First-principles data

a vacuum-separated ZrO2 (011) slab containing 8 cation planes and constructed from the non-centrosymmetric orthorhombic structure (space group Pca2_1) (polar axis c, with 2 × (OH⁻ added on the positive face and H⁺ added on the negative face) per 38 Å² cell) was studied in r2SCAN on r2SCAN+rVV10 geometries (remark: not checked against measurements; includes the effect of the field from its faces' net charge; the bare film is only metastable; it may have no barrier to the lower form; only metastable), where its energy change from the bare film (per pair of charges put on the faces, taking up H2O, negative if favorable) equals -1.683 eV.
the step Ru(acac)3* → Ru(acac)2* + acac* on the (0001) face of ruthenium precovered by 5.7 NH adsorbates per nm² (1.59 nm² cell, acac: acetylacetonate) was studied in rev-vdW-DF2 (remark: this method missed its lab check on clean surfaces' barriers; the barrier may be far too high, as the path may not begin at the reactant's lowest pose; any barrier to entering the layer is left out; DFT didn't follow the whole path), where its energy of the transition state relative to the gas-phase reactant equals -1.40 eV.
Within RPBE//r2SCAN+rVV10, the etch step *GaCl + HCl(g) → *GaCl-Cl + H (on 1 N), where Cl is shared with Ga and Ga (HCl splitting its H-Cl bond) on 3/4-ML Cl-covered GaN(0001) (ML = one Cl per top Ga) (at a site where one Ga atom starts bonded to N at 1.94, N at 1.95, N at 1.97, Cl at 2.17 Å, 1.05 nm² cell) (remark: not checked against measurements; a higher saddle may lie on the way; a lower path may exist; the polar slab has an unscreened field; the saddle covers only a later part of the step) is found to have an activation barrier (from the adsorbed state) of 2.98 eV, a transition-state energy (relative to the separated reactants) of 3.03 eV and an overall barrier (largest rise from any state to a later one) of 3.03 eV.
the reaction AlH(iPr-amd)* → AlH* + iPr-amd* on Al/Cu-terminated η2-CuAl(001) (axes b < c < a) (iPr-amd: N,N'-diisopropylacetamidinate) was studied in r2SCAN+rVV10//rev-vdW-DF2 (remark: the same calculation in rev-vdW-DF2 missed its lab check; the barrier may be far too high, as the path may not begin at the reactant's lowest pose), where its activation barrier from the adsorbed reactant equals 1.09 eV.
Within r²SCAN, migration of the Cr interstitial in VN in No. 187 (remark: not checked against measurements) is found to have a migration barrier (along [001]) of 1.10 eV, a upper bound on the migration barrier (in all three dimensions) of 1.64 eV and a solution energy at the highest saddle (against bulk Cr) of 10.11 eV.
N on As's site next to Te on As's site in zinc-blende GaAs in F-43m (charge +1, Cs symmetry) was studied in HSE06 at r2SCAN's lattice, where its mean distance from N to 4 Ga neighbours (for the defect's N, 64-site cell, one k-point) equals 2.068 Å.
Ti-N bond rupture in aqueous solution for the cluster Ti(OH)3-NH2 (model of the oxidized Ti nitride surface) attacked by HO2⁻ with its O-O bond left intact (3 further explicit waters, etchant at 1 mol/L, a path on which the metal first binds the new group) was studied in LC-ωPBE-D3(BJ)/SMD//B3LYP-D4 (remark: this method missed its lab check; the metal has fewer neighbors than in many solids, so may react far more easily than its film; the metal may hold too few waters; ωB97M-V's barriers on metals are below measured ones), where its Gibbs energy barrier at 25 °C (largest rise from the reactants or any minimum reached first) equals 24.1 kJ/mol and its log10 of the Eyring rate per bond in s⁻¹ (25 °C, 1 mol/L of etchant) equals 8.6.
A surface Si atom (bonded to 3 N, and to N of the adsorbate; 0.3 Å below the adsorbate-free surface's top heavy atom; one of 2 alike) beside intact adsorbed SiMe2(NMe2)2 on bare (0001) β-Si3N4 (coverage 0.67 per nm²) was studied in r2SCAN ΔSCF on r2SCAN+rVV10 geometries (remark: its lab check passed, but had no case like this; the surface is metastable, as it has a lower form; at best metastable, as a reacted form is lower), where its core-level Si 2p3/2 binding energy (from the vacuum level of the adsorbate-free surface, calibrated to one measured line) equals 106.89 eV, its core-level Si 2p3/2 binding-energy shift (relative to the substrate's own line) equals 0.08 eV, its initial-state part of the Si 2p3/2 shift (relative to the substrate's own line) equals 0.13 eV and its final-state (screening) part of the Si 2p3/2 shift (relative to the substrate's own line) equals -0.05 eV.
gaseous MoH(CO)3 (name: tricarbonylhydridomolybdenum) was studied in binary-encounter-Bethe (BEB) theory on G0W0 levels//ωB97X-D3(BJ) (remark: not checked against measurements), where its electron-impact ionization rate coefficient (Maxwellian electrons, kT = 2 eV) equals 7.1e-16 m³/s, its electron-impact ionization rate coefficient (Maxwellian electrons, kT = 3 eV) equals 4.4e-15 m³/s, its electron-impact ionization rate coefficient (Maxwellian electrons, kT = 5 eV) equals 2.4e-14 m³/s and its electron-impact ionization rate coefficient (Maxwellian electrons, kT = 10 eV) equals 1.1e-13 m³/s.
The reaction La(OH)* + 2 Cl* → La vacancy + LaCl2(OH)(g) at a top La atom (originally bonded to 8 Cl) on LaCl3 surface with (10-10) orientation (1.96 nm² cell) was studied in ωB97M-V//r2SCAN+rVV10 (remark: not checked against measurements), where its desorption energy of the etch product equals 5.55 eV.
Within DD-PBE0 on HSE06 geometries, a nearest-neighbor V_O–V_O pair in zircon (ZrSiO4) (charge -1, spin 1/2, about C2 symmetry, nucleus: O with 1 Si at 1.64 Å and 2 Zr at 2.12 to 2.23 Å, 2.23 Å from the atom with the most spin, mean of 2 alike) (remark: this charge is never the stable one) is found to have an isotropic ¹⁷O hyperfine coupling a of 0.12 MHz, an axial ¹⁷O hyperfine coupling b (A∥ = a + 2b) of -1.64 MHz, a quadrupole coupling eQVzz/h of ¹⁷O of -3.31 MHz and a net spin on the atom (in its Voronoi cell) of 0.026 electrons.
wurtzite Al0.75Sc0.25N with Zr on 6.25% of the cation sites and compensating vacancies on 2.08% of the cation sites ((0001) film at -3% biaxial strain, one quasi-random Al32Sc12Zr3N48 cell, uniform polarization reversal through the layered hexagonal structure) was studied in GGA-PBEsol (remark: the same calculation in r2SCAN+rVV10 missed its lab check; real films switch at far lower fields), where its intrinsic coercive field from the path's steepest slope (forward) equals 28.2 MV/cm and its intrinsic coercive field from the path's steepest slope (backward) equals 28.3 MV/cm.
Within binary-encounter-Bethe (BEB) theory on G0W0 levels//ωB97X-D3(BJ), gaseous C2F5COF (name: pentafluoropropionyl fluoride) (remark: not checked against measurements) is found to have a total electron-impact ionization cross section at 200 eV of 11.4 Å², a total electron-impact ionization cross section at 500 eV of 7.62 Å² and a total electron-impact ionization cross section at 1000 eV of 4.88 Å².
Within r²SCAN, V_O near the HfO2/Ge(001) interface (0.2 Å into the amorphous HfO2 from interface 2, the lower (001) face of Ge against HfO2, at a site bonded to 2 Ge + 1 Hf, Fermi level at the VBM of Ge, against O2 molecules) (remark: one site in one model; not checked against measurements) is found to have a formation energy (charge -1) of 4.03 eV and a formation energy (charge -2) of 4.66 eV.
aqueous [Zr(C2H4NO2)(OH)2(H2O)3]⁺ (pentagonal bipyramidal, singlet, ligand bound by 1 amine N and 1 carboxyl O; ligand, in any protonation state: glycinate) was studied in ωB97M-V/SMD//B3LYP-D4 with no outer waters, where its HOMO energy equals -10.438 eV, its LUMO energy (may be a diffuse state) equals 0.457 eV, its continuum solvation energy equals -417.0 kJ/mol and its dipole moment (about the center of mass) equals 20.24 D.
Within HSE, N on As's site in InAl3As4 in P-43m (an ordered alloy, with the pure elements as reservoirs) (remark: not checked against measurements) is found to have a formation energy with Fermi level in mid gap of 0.75 eV, a most stable charge with Fermi level in mid gap of 0.00 e, a formation energy with Fermi level at valence band top (charge 0) of 0.75 eV and a formation energy with Fermi level at valence band top (charge -2) of 4.98 eV.